DFT results

Calculations on gaseous Rh(acac)(C2H4)2 (name: (acetylacetonato)bis(ethylene)rhodium) with ωB97X-D3(BJ) yield a center-to-ligand Rh-O separation of 2.048 Å, a center-to-ligand Rh-C separation of 2.106 Å, a C2H4-Rh-C2H4 angle of 97 degrees, a smallest C2H4-Rh-O angle of 86 degrees, a largest C2H4-Rh-O angle of 177 degrees and a θ_O-Rh-O of 91 °.
Calculations on gaseous Rh(OH)2⁺ (singlet, cation of: dihydroxorhodium) with ωB97X-D3(BJ) (remark: a ground state's spin is unsure) yield a center-to-ligand Rh-O separation of 1.770 Å and a θ_O-Rh-O of 141 °.
Calculations on the reactant complex of the gas-phase protolysis Rh(acac)(cod) + HI → Rh(cod)I + Hacac (singlet; Hacac: acetylacetone (enol), acac: acetylacetonate, cod: 1,5-cyclooctadiene) with ωB97X-D3(BJ) yield a d(Rh–O) for the bond broken by the reaction of 2.04 Å, a MBO of the Rh–O bond that breaks in the reaction of 0.81, a d(H–I) for the bond broken by the reaction of 1.68 Å, a MBO of the H–I bond that breaks in the reaction of 0.81, a Rh–I distance (bond formed in the reaction) of 3.60 Å and a Rh-I MBO (bond formed on reaction) of 0.16.
Calculations on the vapor-phase conversion of Rh(CH2CHCH2)3 to Rh(CH3CH(CH3)O)(CH2CHCH2)2 by protonolysis with CH3CH(CH3)OH (byproduct CH3CHCH2) with ωB97X-D3(BJ) yield a Rh-O distance (new bond, first product) of 1.99 Å, a BO_Mayer(Rh–O) of the new bond in product 1 of 0.61, a charge on Rh in the first product from Hirshfeld population analysis of 0.44 e, a H-C distance (new bond, second product) of 1.10 Å and a H-C Mayer BO (bond formed, product 2) of 0.96.
With ωB97X-D3(BJ), we obtain for gaseous Rh(OAc)2⁻ (singlet, anion of: bis(acetato)rhodium) a center-to-ligand Rh-O separation of 2.147 Å, a smallest ∠(O–Rh–O) of 61 ° and a largest angle subtended at Rh by two O atoms of 180 °.
Calculations on RhCl3 + N2O → RhOCl3 + N2 (O transfer, gas phase) with ωB97X-D3(BJ) yield a Rh-O distance (new bond, first product) of 1.63 Å, a BO_Mayer(Rh–O) of the new bond in product 1 of 1.68 and a charge on Rh in the first product from Hirshfeld population analysis of 0.65 e.
Calculations on the gas-phase ligand exchange Rh(acac)(cod) + BH3 → RhH(cod) + BH2OC(CH3)(CHC(CH3)(O)) (acac: acetylacetonate, cod: 1,5-cyclooctadiene) with ωB97X-D3(BJ) yield a distance between the Rh and O atoms of the reacting bond in the first reactant of 2.05 Å, a BO_Mayer(Rh–O) of the reacting bond in reactant 1 of 0.70, a Hirshfeld stockholder charge of the first reactant's rhodium atom of 0.34 e, a reacting B-H bond distance in reactant 2 of 1.20 Å, a B–H Mayer bond order in the second reactant (reacting bond) of 0.98 and a Hirshfeld atomic charge q(B) in the second reactant of 0.18 e.
With ωB97X-D3(BJ), we obtain for gaseous RhO⁺ (triplet, cation of: rhodium monoxide) a Rh–O distance of 1.633 Å.
With PBE0-D3(BJ), we obtain for gaseous Rh(hfac)(cod) (cod: 1,5-cyclooctadiene, hfac: hexafluoroacetylacetonato) a Rh-O bond length (central atom to ligand) of 2.054 Å, a closest Rh-C separation between the central atom and its ligands of 2.093 Å, a maximum centre–ligand Rh–C bond distance of 2.107 Å, an intrinsic atomic orbital (IAO) charge of the central Rh atom of 0.65 e and a QTAIM charge on the central Rh of 0.67 e.
Calculations on gaseous Rh(OH)⁻ (doublet, anion of: hydroxorhodium) with ωB97X-D3(BJ) (remark: a ground state's spin is unsure) yield a Rh–O distance of 2.012 Å.
Calculations on the gas-phase protolysis Rh(acac)3 + CH3OH → Rh(CH3O)(acac)2 + Hacac (Hacac: acetylacetone (enol), acac: acetylacetonate) with ωB97X-D3(BJ) yield a Rh-O distance (new bond, first product) of 1.91 Å, a BO_Mayer(Rh–O) of the new bond in product 1 of 0.95, a charge on Rh in the first product from Hirshfeld population analysis of 0.59 e, a H-O distance (new bond, second product) of 1.01 Å and a H-O Mayer BO (bond formed, product 2) of 0.86.
With ωB97X-D3(BJ), we obtain for the gas-phase protolysis Rh(CH2CHCHCH2)Cp + HCOOH → Rh(CH2CHCHCH2)(HCOO) + CpH a Rh-O distance (new bond, first product) of 2.14 Å, a BO_Mayer(Rh–O) of the new bond in product 1 of 0.78, a charge on Rh in the first product from Hirshfeld population analysis of 0.36 e, a H-C distance (new bond, second product) of 1.11 Å and a H-C Mayer BO (bond formed, product 2) of 0.92.